Simulation summary

ErZn12 [I4/mmm], (110) surface, ending in half a plane of Zn over 2 Zn and 2 Zn by r2SCAN meta-GGA → work function 4.29 eV
cubic Cr3Ta3C [#227], (1 0 0) facet, top layer Cr2C2, then 2 Cr by r2SCAN meta-GGA → work function 4.55 eV
L12 Rh3V, (1 1 0) facet, top layer half a layer of Rh, then VRh by r2SCAN meta-GGA → work function 4.29 eV
Sr2PtGe [P21/m], (001) surface, ending in Sr over Pt by r2SCAN meta-GGA → work function 1.86 eV
Ti5Mn4Fe [P4/mmm], (001) surface, ending in Mn over Ti, Mn, Ti, Mn and Ti by r2SCAN meta-GGA → work function 3.62 eV
tetragonal Ti5Si4 [#92], (0 0 1) facet, top layer half a layer of Ti, then Ti and Si by r2SCAN meta-GGA → work function 3.89 eV
tetragonal CrV5Si2 [#115], (1 1 0) facet, top layer half a layer of Si, then 2 V by r2SCAN meta-GGA → work function 4.54 eV
CsCl-type RhHf, (1 1 1) facet, top layer Hf, then Rh by r2SCAN meta-GGA → work function 2.76 eV
Hf2ZrAl [P4/mmm], (100) surface, ending in HfAl over HfZr by r2SCAN meta-GGA → work function 3.59 eV
tetragonal RhMoNb2 [#123], (0 0 1) facet, top layer half a layer of Rh, then Nb by r2SCAN meta-GGA → work function 4.08 eV
Y3Ni4Al2 [C2/m], (100) surface, ending in Ni over Y by r2SCAN meta-GGA → work function 3.40 eV
La3Cu [Cmcm], (021) surface, ending in La over LaCu by r2SCAN meta-GGA → work function 3.02 eV
tetragonal InCu2O4 [#88], (1 0 1) facet, top layer O, then O and 3 Cu by r2SCAN meta-GGA → work function 6.53 eV
YCu2 [Imma], (011) surface, ending in YCu over Cu by r2SCAN meta-GGA → work function 3.02 eV
tetragonal SnGa3Zn4Sr2 [#115], (1 0 0) facet, top layer SrZn2Ga2, then SrZn2GaSn by r2SCAN meta-GGA → work function 3.75 eV
orthorhombic FeV2Ge [#40], (0 0 1) facet, top layer V, then Fe by r2SCAN meta-GGA → work function 4.63 eV
hexagonal La5Sb3Br [#193], (0001) facet, top layer La3Sb3, then La2Br by r²SCAN+rVV10 → work function 3.02 eV
CaPd2Si2 [I4/mmm], (101) surface, ending in Pd over Si by r2SCAN meta-GGA → work function 4.92 eV
TiNiSi-type LaPtSn [Pnma], (100) surface, ending in La over Sn by r2SCAN meta-GGA → work function 2.41 eV
tetragonal Os2YbSi2 [#139], (1 0 1) facet, top layer Os, then Si by r2SCAN meta-GGA → work function 4.74 eV
skutterudite Fe4EuP12, (1 0 0) facet, top layer EuP4, then 4 P by r2SCAN meta-GGA → work function 4.26 eV
antiperovskite AlCe3N [#221], (1 1 0) facet, top layer CeAlN, then 2 Ce by r2SCAN meta-GGA → work function 2.61 eV
orthorhombic Zn3AuLa [#63], (1 0 1) facet, top layer Zn, then LaAuZn by r2SCAN meta-GGA → work function 3.71 eV
orthorhombic AgTbAs2 [#62], (0 0 1) facet, top layer TbAgAs, then As by r2SCAN meta-GGA → work function 4.24 eV